Computed values

[r²SCAN+U] Ni5O6 (C2/m, #12): rms displacement u_rms of Ni along [100] at T = 298 K = 0.063 angstrom, rms vibrational amplitude of Ni in the b direction at 298 K = 0.060 angstrom, 298 K rms displacement ⟨u_c²⟩^(1/2) of nickel atoms = 0.063 angstrom, rms displacement u_rms of O along [100] at T = 298 K = 0.072 angstrom, rms vibrational amplitude of O in the b direction at 298 K = 0.068 angstrom, 298 K rms displacement ⟨u_c²⟩^(1/2) of oxygen atoms = 0.072 angstrom
[HSE06] SrInAlS4 (Cmcm, #63): clamped-ion dielectric permittivity ε(∞) = 4.34, refractive index = 2.08, optical birefringence = 0.138, R (below E_g) = 0.124, clamped-ion polarisability = 22.7 Å³ per formula unit